{"formula": "monoclinic zirconium oxide", "sg": "P21/c, no. 14", "case": "pair made of interstitial hydrogen and a substitutional lanthanum impurity at the zirconium site, charge +1, spin 1/2, about C1 symmetry, nucleus: Zr with 7 O at 2.03 to 2.32 Å, 3.95 Å from the atom with the most spin", "xc": "hybrid DFT (HSE06)", "remark": "a lower, rearranged state exists; the isotropic part lacks core polarization", "axial ⁹¹Zr hyperfine coupling b (A∥ = a + 2b) [MHz]": -3.99}